crystal & symmetry & system & functional & remark & result \\
\hline
CuGePSe & R3m & (01-15) surface & r2SCAN & - & surface energy σ 0.6 J/m^2 \\
V$_5$Al$_2$C$_3$ & R$\bar{3}$m, rhombohedral & interstitial F atom & r2SCAN & - & E$_b$ of one added F atom 1.86 eV; volume change on inserting one F atom 7.8 Å³; Δμ$_{tot}$ of the cell upon incorporation of a single F atom 0.00 Bohr magnetons \\
wolframite-type InTaO$_4$ & - & gap: G0W0, wavelength: 589, thickness: 500 & r2SCAN with independent particles and G0W0's gap, at long wavelengths & - & index of refraction n(λ → ∞) at the independent-particle level 2.02; Δn(ω→0) in the IPA 0.060 \\
Cs$_{16}$Ag$_8$Sc$_7$SbBr$_{48}$ & Fm$\bar{3}$m, cubic & - & HSEsol & - & ΔE$_f$ -1.6 eV atom⁻¹ \\
RbZn$_4$P$_3$ & P4/mmm, tetragonal & - & HSE06 & - & calculated E$_g$ 1.0 eV \\
ScSbSe3 & R3m & - & optB86b-vdW & - & calculated E$_g$ 0.8 eV \\
Pd$_3$Cu & I4/mmm, tetragonal & (2 1 3) face & r2SCAN & - & surface energy σ 1.7 J/m^2 \\
La$_3$Pd$_4$Ga$_7$ & C2/m, monoclinic & (1 1 2) face & r2SCAN & - & surface energy σ 0.9 J/m^2 \\
Sc$_4$Bi$_3$Te & Pm$\bar{3}$m, cubic & (3 1 0) face & r2SCAN & - & surface energy σ 0.7 J/m^2 \\
LaFeNi$_8$Ge$_4$ & Fmm2, orthorhombic & - & r2SCAN & - & bulk modulus 160 GPa \\
ordered W$_{0.5}$Mo$_{0.5}$O$_3$ & Amm2, orthorhombic & - & r2SCAN & - & ΔE$_f$ -2.2 eV atom⁻¹ \\
LaYSc2Te6 & P21/m & - & r2SCAN+rVV10 & - & ΔE$_f$ -1.6 eV atom⁻¹ \\
Ba$_3$MgIr$_2$O$_9$ & P6$_3$/mmc, hexagonal & - & PBEsol & - & average volume per atom 13 Å³/atom \\
Zr$_5$Sn$_3$Si & P6$_3$/mcm, hexagonal & (0001) face & r2SCAN & on (0001), next to Zr & DFT-r2SCAN reaction barrier for CH$_4$ dissociation starting from the free molecule and clean surface 0.163 eV; r2SCAN CH$_4$* dissociation barrier 0.49 eV; r2SCAN transition-state energy for CH$_4$ dissociation 0.16 eV; r2SCAN dissociative adsorption energy of CH$_4$ (adjacent fragments) -0.82 eV \\
Fe$_2$GaO$_2$(BO$_3$) & Pbam, orthorhombic & - & r2SCAN+U & - & ΔE$_f$ -2.0 eV atom⁻¹ \\
Zn(SH)Br & P6$_3$mc, hexagonal & - & HSE06 & - & calculated direct band gap 4.39 eV; calculated band-gap energy (incl. SOC) 4.18 eV \\